Calculated properties

Within r²SCAN, Hf3Ge2 in P4/mbm (-1% biaxial strain in the (110) plane) is found to have a volume of 18.5 Å³/atom.

Within PET-OMAD-S+D3(BJ) (machine-learned potential), CdZnCl4 in C2/m is found to have a bulk modulus of 28 GPa.

Within GGA-PBE, WMoN₂ in Imm2 (+1.2% uniaxial strain along [010]) is found to have a lattice constant a of 2.863 Å, a lattice constant b of 5.827 Å, a lattice constant c of 14.89 Å, a density of 12.35 g/cm³, a mean distance to the nearest neighbour of 2.185 Å and a shortest distance from N to its first shell of neighbours of 2.169 Å.

wurtzite indium(III) nitride in P6₃mc (+3% biaxial strain in the (0001) plane, other dimensions held) was studied in GGA-PBEsol, where its mean distance to the nearest neighbour equals 2.194 Å, its shortest distance from In to its first shell of neighbours equals 2.194 Å and its longest distance from In to its first shell of neighbours equals 2.201 Å.

Within rev-vdW-DF2, W2S3Te in Pmn21 is found to have a volume of 20.1 Å³/atom.

KInP₂S₇ in C2 (-3% biaxial strain in the (010) plane) was studied in r²SCAN, where its hole mass (harmonic mean over directions) equals 1.329 m_e, its energy relative to the unstrained cell equals 7.505 meV/atom and its mean in-plane stress, positive in tension equals -1.577 GPa.

Cs4CdAsP in R3m was studied in GGA-PBEsol (remark: doubtful), where its static dielectric constant equals 9.4.

Within GGA-PBEsol, InGa₂AlSb₄ in R3m is found to have a volume of 30.3 Å³/atom.

Within GGA-PBE, ZnCdCu₄O₆ in Cm is found to have a formation energy of -0.62 eV/atom.

Within PET-OMat-S (machine-learned potential), KEuPd₅Zn₅ in Cmm2 is found to have a formation energy of -0.47 eV/atom.

Experiment gives AlP (F-43m) a smallest direct gap of 3.62 eV. zinc-blende aluminium phosphide was studied in HSE, where its calculated smallest direct gap equals 4.038 eV.

Within GGA-PBEsol, Ti₄AlSi₃ in Pm (-1.6% biaxial strain in the (010) plane) is found to have a volume of 14.7 Å³/atom.

Within PET-MAD-S 1.6 (machine-learned potential), Nb₂Zr₂C₃N in R3̄m is found to have an elastic constant C44 of 169.2 GPa.

Within r²SCAN, Cd₇ZnSe₈ in P3m1 (+2.4% shear strain between [11-20] and [0001]) is found to have a mean distance to the nearest neighbour of 2.616 Å, a shortest distance from Zn to its first shell of neighbours of 2.457 Å and a longest distance from Zn to its first shell of neighbours of 2.577 Å.

CoPd₃Ge₂ in Amm2 was studied in PET-OMat-S (machine-learned potential), where its shear modulus (Hill average) equals 36.58 GPa, its Young's modulus (Hill average) equals 100.3 GPa, its Poisson's ratio (Hill average) equals 0.372, its longitudinal speed of sound in a polycrystal equals 4.329 km/s, its transverse speed of sound in a polycrystal equals 1.956 km/s and its elastic Debye temperature equals 265.4 K.

Within GGA-PBEsol, YSc₃Al₃N₇ in R3m is found to have a volume of 10.4 Å³/atom.